{"compound": "first transition state (TS1) of Si–O bond cleavage by H2O, assisted by NH3, in the Si(OSiH3)(OH)2-OSiH3 cluster model of SiO2 in water", "system": "3 further explicit waters, etchant at 1 mol/L, associative path; at this point: Si-O forms and H transfer", "method": "B3LYP-D4/C-PCM", "Si–O distance to the leaving group [Å]": 1.677, "magnitude of the imaginary wavenumber [cm⁻¹]": 540, "interatomic distance r(Si-O) for the developing bond [Å]": 1.932, "angle θ between the incipient bond and the bond to the leaving group (LG) [degrees]": 86}
{"compound": "the second transition state in the aqueous cleavage of the Si-O bond of Si(OH)3-OSiH3 (a cluster model of SiO2) by HF2⁻ with NH4⁺", "system": "3 further explicit waters, etchant at 1 mol/L, its parts already together, associative path; at this point: H transfer", "method": "B3LYP-D4/C-PCM", "Si–O distance to the leaving group [Å]": 1.865, "magnitude of the imaginary wavenumber [cm⁻¹]": 72}
{"compound": "IM2 (aqueous Si–O cleavage by OH⁻, SiF3-OSiH3 cluster model of SiO2)", "system": "3 further explicit waters, etchant at 1 mol/L, associative path; at this point: adduct", "method": "B3LYP-D4/C-PCM", "Si–O distance to the leaving group [Å]": 1.722}
{"compound": "second transition state of Si-O bond breaking during aqueous etching of SiO2 with H2SO4 (modeled by the Si(OH)2F-OSi(OH)3 cluster)", "system": "3 further explicit waters, etchant at 1 mol/L, its parts already together, associative path; at this point: H transfer", "method": "B3LYP-D4/C-PCM", "Si–O distance to the leaving group [Å]": 1.916, "magnitude of the imaginary wavenumber [cm⁻¹]": 575}